Simulation summary

r2SCAN ΔSCF on HSE06 geometries gives a Si atom (bonded to 1 O at 1.64 Å and 3 Si at 2.33 to 2.35 Å; 2.9 Å from the defect's centre; 2.4 Å into the Si from the interface) at a regular Si-Si bond with added F (charge -1; 0.4 Å into the Si from the interface) in a stack of Si(001) with an overlayer of SiO2 (model 3) (remark: atoms' shifts narrowly missed their lab check; one small model of the interface; the passivant doesn't stay bonded at the defect; the named bond stays whole, and another breaks; the frozen core made Si's shifts 12% too large in test molecules) a core-level Si 2p binding-energy shift (relative to the mean line inside the Si without the defect) of 0.22 eV. HSE06 ΔSCF predicts that a Si atom (bonded to 1 H at 1.47 Å and 3 C at 1.86 to 1.89 Å; 0.4 Å into the 4H-SiC from the interface) in a stack of SiO2 film on (1-100)-oriented 4H-SiC (remark: atoms' shifts narrowly missed their lab check; one small model of the interface; the frozen core made Si's shifts 12% too large in test molecules) has a core-level Si 2p binding-energy shift (relative to the mean line inside the 4H-SiC) of -0.30 eV.